Computed values

## F interstitial near the amorphous Al2O3/amorphous InGaZn4O7 interface, amorphous Al2O3 layer, 5.3 Å away from interface 1, bonded to 2 aluminum atom(s) when the charge is +1 and 1 when it is -1
DFT-HSE06 results
remark: one site in one model; a metastable level; the glass itself may hold the carrier; includes a wider rearrangement of the stack; its depth differs with its charge; this method missed its lab check
transition level above valence band of amorphous InGaZn4O7 (0/-1): 0.94 eV
transition level below conduction band of amorphous InGaZn4O7 (0/-1): 1.53 eV
transition level above valence band of amorphous Al2O3 (0/-1): 1.09 eV
transition level below conduction band of amorphous Al2O3 (0/-1): 4.35 eV

## an O vacancy with added NH near the interface of amorphous HfO2 on amorphous InGaZn4O7, 0.2 Å into the amorphous HfO2 from interface 1
HISS results
remark: one site in one model; the passivant doesn't stay bonded at the defect; the defect moves or rebonds away from this site; a nearby site is lower; a lower state of another sort isn't counted; includes a wider rearrangement of the stack; the same calculation in HSE06 missed its lab check
transition level above valence band of amorphous InGaZn4O7 (+5/+4): 1.36 eV